formula; symmetry; functional; electron Fröhlich coupling constant α; electron Fröhlich polaron binding energy E_pol [meV]; hole Fröhlich coupling constant α; large hole polaron binding energy [meV]; average LO phonon energy [meV]; static dielectric constant ε0 in the Fröhlich polaron model
MgLu2Se4; #10; r²SCAN+rVV10; 1.41; 40.8; 1.70; 49.2; 28; 16.7
Y2CaTe4; #227; r²SCAN+rVV10; 1.38; 32.9; 2.09; 50.5; 23; 11.9